Calculated properties

| Formula | Symmetry | Case | Functional | Remark | Result |
|---|---|---|---|---|---|
| amorphous Si3N4 (NH2: 4.3 nm⁻², NH: 4.3 nm⁻²) | - | surface N atom (bonded to 3 H and Si; donating an H bond to N; 0.8 Å below the adsorbate-free surface's top heavy atom) beside intact adsorbed SiCl4, coverage 0.86 per nm² | r²SCAN on r²SCAN+rVV10 geometries | one small patch, and a learned potential made the glass; the surface is metastable, as it has a lower form; a bond of the surface opens | initial-state Bader charge of N (no core hole) -1.54 e; final-state Bader charge of N, including the core-hole charge -1.42 e |
| the reaction OH* → H* + O* on Al-terminated RuAl(100) precovered with 20.5 O per nm² | - | 1.07 nm² cell | harmonic transition-state theory on RPBE//rev-vdW-DF2 | the surface itself rearranges; an adsorbed state may be short-lived; the layer has a lower arrangement that the search missed; the barrier may be too high, as the path starts above the reactants' lowest state; the saddle has no imaginary mode on a rigid slab; may include a further rebuilding of the surface | common logarithm of the rate constant of the back reaction in s⁻¹ per site, at 300 °C and unit coverages -5.6 |
| a-InGaZnO4 at a low density of 5.24 g/cm³ | - | O atom (neighbours Zn at 1.84 Å (which has 3 O), Ga at 1.86 Å (4 O), Zn at 1.90 Å (4 O); 3.05 Å from the defect) at an O vacancy (charge +2; the missing O was bonded to 2 Ga and 1 Zn; nearest metals Zn at 2.8 Å, Ga at 3.0 Å, Ga at 3.1 Å, Ga at 3.1 Å and Zn at 3.1 Å), 1 eV broadening, energy scale calibrated to ZnO's measured peak | r²SCAN with half a core hole | such values missed their lab check; a learned potential made the glass; includes a lasting rearrangement of the glass | O K-edge XANES onset energy at σ = 0.25 Mb 532.23 eV; O K-edge XAS centroid (528–548 eV) 539.08 eV; photon energy of the 1st of 2 absorption maxima at the oxygen K edge 535.2 eV; energy position of oxygen K-edge XANES peak 2 of 2 543.8 eV |
| wurtzite zinc oxide | P63mc | H interstitial defect (H(i)), charge +1, no free-carrier scattering, averaged over directions | PBEsol (partly with r²SCAN force constants) + T-matrix and Boltzmann transport | the same calculation in r2SCAN missed its lab check on dopants that give free carriers; the defect's scattering is probably a little low; rough, as an atom is too loosely held to be harmonic | defect density threshold for 10% suppression of κph at T = 300 K 8.2e+18 cm⁻³; defect density threshold for 50% suppression of κph at T = 300 K 1.8e+20 cm⁻³ |
| a-InGaO (In:Ga = 1:1) | - | H atom (of a hydroxyl; nearest O at 0.975 and 1.88 Å; its O has In at 2.18 Å (which has 6 O), In at 2.24 Å (6 O), In at 2.61 Å (5 O)) at interstitial H (charge -1; as a hydroxyl; nearest metals In at 2.4 Å, In at 2.5 Å, Ga at 2.8 Å, In at 2.9 Å and In at 3.0 Å) | HSE06 on r²SCAN geometries | such values missed their lab check, which had only other elements; a learned potential made the glass; it may ionize in a larger cell; metals trap two of the electrons, and in HSE06 such forms are almost never as stable as charge +1; includes a lasting rearrangement of the glass | ²H C_Q 0.268 MHz; electric-field-gradient (EFG) asymmetry η 0.10 |
| amorphous 5:1:3 indium-gallium-zinc oxide | - | Zn atom (bonded to 4 O; to 5 O without the defect; 2.05 Å from the defect) at an O vacancy (charge +2; the missing O was bonded to 2 In and 1 Zn; nearest metals Zn at 2.0 Å, In at 2.4 Å, In at 2.5 Å, In at 3.4 Å and In at 3.5 Å) | LAK on r²SCAN geometries | such values missed their lab check; a learned potential made the glass | ⁶⁷Zn NMR quadrupolar coupling parameter C_Q -19.0 MHz |
| (110) rs-MgO/rs-CaO SL | - | 2 and 2 cation planes in turn, stress-free, space group Pmmn | HSE06 on r²SCAN+rVV10 geometries | not checked against measurements | computed VBM–CBM gap 6.07 eV |
| tetragonal SrTiO3 | I4/mcm | Zr on Ti's site, charge 0, atom: Sr with 12 O at 2.63 to 2.92 Å, 3.4 Å from the defect | r²SCAN ΔSCF | such values missed their lab check, which had only other elements | change in strontium 3d binding energy from its perfect-crystal value 0.06 eV; Sr 3d BE shift due to initial-state effects, relative to the perfect lattice 0.07 eV; ΔEB(Sr 3d) due to final-state effects (vs. the pristine host) -0.01 eV |